* Na2CdSiSe4 (I-42m): DFT (PBEsol) mean electron effective mass 0.19 m_e
* CuAgZnBr4 (P222): HSE06 hybrid DFT volume 29.2 Å³/atom